calcium acetylide (I4/mmm, no. 139), neutral carbon vacancy defect (VC), 48-atom cell, Ca-rich
functional: DFT-PBEsol
defect formation enthalpy ΔH<sub>f</sub>: 3.01 eV

tantalum mononitride (P-6m2, no. 187), neutral nitrogen vacancy defect (VN), under -2.4% of biaxial strain in the (0001) plane, 36-atom cell, N-rich
functional: DFT-PBEsol
defect formation enthalpy ΔH<sub>f</sub>: 5.01 eV

GeBi<sub>2</sub>Te<sub>4</sub>, neutral bismuth antisite on the germanium site (BiGe) in a sheet, under +1% of biaxial strain in its plane, 28-atom cell, from the pure elements
functional: DFT-r2SCAN
remark: doubtful: it includes the strain energy of another functional's geometry
defect formation enthalpy ΔH<sub>f</sub>: 0.07 eV

La5YO9 (Cm), neutral O vacancy (site 5 of 9), 30-atom cell, from the pure elements
functional: revPBE
remark: doubtful: it includes the strain energy of another functional's geometry
defect formation enthalpy ΔH<sub>f</sub>: 6.34 eV

Ca2MgCdN2I2 (Cmm2), neutral Mg-on-Ca antisite, 32-atom cell, from the pure elements
functional: DFT-PBE
remark: doubtful: it includes the strain energy of another functional's geometry
defect formation enthalpy ΔH<sub>f</sub>: 0.65 eV

zinc(II) oxide, neutral interstitial hydrogen (H<sub>i</sub>), 36-atom cell, Zn-rich
functional: PET-OMat-S (machine-learned potential)
defect formation enthalpy ΔH<sub>f</sub>: 1.01 eV

Si6Ge5Sn (P1), neutral Si vacancy (site 3 of 6), 24-atom cell, from the pure elements
functional: DFT-r2SCAN
remark: doubtful
defect formation enthalpy ΔH<sub>f</sub>: 2.06 eV

Rb<sub>2</sub>Zr<sub>3</sub>OF<sub>12</sub> (R-3m, no. 166), neutral rubidium self-interstitial (Rb<sub>i</sub>), 36-atom cell, from the pure elements
functional: PET-OMat-S (machine-learned potential)
defect formation enthalpy ΔH<sub>f</sub>: -0.44 eV

In<sub>3</sub>Al<sub>2</sub>P<sub>5</sub> (Imm2, no. 44), neutral phosphorus vacancy defect (VP) (site 1 of 3), 30-atom cell, from the pure elements
functional: DFT-PBE
remark: doubtful: it includes the strain energy of another functional's geometry
defect formation enthalpy ΔH<sub>f</sub>: 2.51 eV

ZnAl2 (P-3m1), neutral Zn vacancy, 24-atom cell, Zn-rich
functional: DFT-PBE
remark: doubtful: it includes the strain energy of another functional's geometry
defect formation enthalpy ΔH<sub>f</sub>: 0.32 eV

HZO (Pmmn, no. 59), neutral hafnium antisite on the zirconium site (HfZr), 48-atom cell, from the pure elements
functional: DFT-r2SCAN
defect formation enthalpy ΔH<sub>f</sub>: -0.10 eV

Zn<sub>2</sub>SeTe (P3m1, no. 156), neutral zinc vacancy defect (VZn) (next to 1 Se and 3 Te), under +3% of biaxial strain in the (0001) plane, 36-atom cell, from the pure elements
functional: DFT-PBEsol
defect formation enthalpy ΔH<sub>f</sub>: 2.54 eV

KSn2AsBr2 (P-6m2, hexagonal), neutral As-on-Br antisite, 24-atom cell, chemical potentials of the pure elements
functional: DFT-PBEsol
remark: doubtful
defect formation enthalpy ΔH<sub>f</sub>: 2.37 eV

B20 MnSi (P213), neutral Si-on-Mn antisite, 32-atom cell, Mn-rich
functional: DFT-r2SCAN
defect formation enthalpy ΔH<sub>f</sub>: 3.19 eV

Na<sub>6</sub>Cl<sub>5</sub>I (Cmmm, no. 65), neutral sodium vacancy defect (VNa) (site 1 of 4), 24-atom cell, from the pure elements
functional: SevenNet-0+D3(BJ) (machine-learned potential)
defect formation enthalpy ΔH<sub>f</sub>: 3.12 eV

yttrium hexaboride (Pm-3m, no. 221), neutral boron vacancy defect (VB), 28-atom cell, Y-rich
functional: DFT-r2SCAN
remark: doubtful: it includes the strain energy of another functional's geometry
defect formation enthalpy ΔH<sub>f</sub>: 2.28 eV